CaAl<sub>3</sub>BO<sub>7</sub> in P-1, triclinic by derived from a search for surface states (r²SCAN) → fraction of the bulk semilocal band gap retained at the surface 83 %
ErBO3 in C2/c by HSE06 (remark: 4f levels left out) → computed E<sub>g</sub> (direct) 7.47 eV, computed electronic band gap E<sub>g</sub> with SOC included 7.42 eV
MgNi<sub>2</sub>O<sub>3</sub> in R3m, rhombohedral by r²SCAN+U → highest magnetic moment on any atom 1.67 μB, J<sub>s</sub> 0.00 T, energy gain of the FM state over the most stable alternative spin configuration -69 meV per magnetic atom
Al<sub>2</sub>GeO<sub>5</sub> in P-1, triclinic by r²SCAN → formation energy per atom -2.74 eV atom⁻¹
Lu<sub>4</sub>Hf<sub>2</sub>C<sub>5</sub> in C2/m, monoclinic by r²SCAN (remark: the magnetic order is undecided) → magnetization M 0.00 μB/atom
Ru<sub>3</sub>Pt in R-3m, rhombohedral by r²SCAN → G-modulus 152 GPa, Young's modulus 392 GPa
Ni<sub>3</sub>GeSi<sub>5</sub> in P3m1, trigonal by r²SCAN → D<sub>calc</sub> 5.35 g/cm³, energy above the lowest-energy combination of other phases 45 meV atom⁻¹, cohesion energy 4.87 eV atom⁻¹, electronic density of states at the Fermi level N(E<sub>F</sub>) 0.27 per eV per atom
SiPSe in C2, monoclinic by r²SCAN+rVV10 → computed E<sub>g</sub> (direct) 2.32 eV
Ca<sub>2</sub>Cu<sub>2</sub>Ga in Immm, orthorhombic, (211) surface plane by PBEsol → γ<sub>surf</sub> 0.92 J/m²
Sr<sub>3</sub>Lu<sub>4</sub>O<sub>9</sub> in R3, rhombohedral, (01-12) surface plane by r²SCAN → γ<sub>surf</sub> 1.09 J/m²
LiBaP in P6<sub>3</sub>/mmc, hexagonal by HSE06 → computed energy band gap 1.68 eV
Sr<sub>2</sub>CoRuO<sub>6</sub> in C2, monoclinic by r²SCAN → D<sub>calc</sub> 5.97 g/cm³, cohesion energy 5.23 eV atom⁻¹
NiTc2O8 in P-3 by r²SCANh → formation energy per atom -1.46 eV atom⁻¹
Ta<sub>17</sub>Zn<sub>5</sub> in P2/m, monoclinic by PBEsol → G-modulus 55 GPa, Young's modulus 149 GPa
ZrIr2Zn in Cmcm, (221) surface by r²SCAN → E<sub>vac</sub> − E<sub>F</sub> 4.63 eV
Zr<sub>5</sub>CN<sub>4</sub> in P6<sub>3</sub>/mmc, hexagonal, (10-12) surface plane by r²SCAN → E<sub>vac</sub> − E<sub>F</sub> 3.02 eV
InGe<sub>6</sub>Se<sub>8</sub> in R-3, rhombohedral by r²SCAN+rVV10 → volume per atom 25.2 Å3/atom
CuGa<sub>3</sub>O<sub>6</sub> in Cm, monoclinic by r²SCAN+U → G-modulus 77 GPa, Young's modulus 201 GPa
MgAg<sub>7</sub>BeIn<sub>23</sub>As<sub>16</sub>Se<sub>16</sub> in P1, triclinic by HSEsol → volume per atom 27.1 Å3/atom
CdZn2BeTe4 in I-4 by r²SCAN+rVV10 → formation energy per atom -0.49 eV atom⁻¹
Zr<sub>3</sub>H<sub>5</sub> in C2/m, monoclinic, (13-1) surface plane by r²SCAN → γ<sub>surf</sub> 1.55 J/m²
MgB<sub>2</sub>C<sub>2</sub> in Cmce, orthorhombic by HSE06 → computed E<sub>g</sub> (direct) 2.01 eV
NaLa2FeO6 in P21/c by r²SCAN+rVV10 → K<sub>0</sub> 116 GPa
Ac<sub>4</sub>SbSi<sub>2</sub>O<sub>8</sub>Br in P2<sub>1</sub>/m, monoclinic by r²SCAN+rVV10 → D<sub>calc</sub> 7.53 g/cm³, energy above the lowest-energy combination of other phases 8 meV atom⁻¹, cohesion energy 6.53 eV atom⁻¹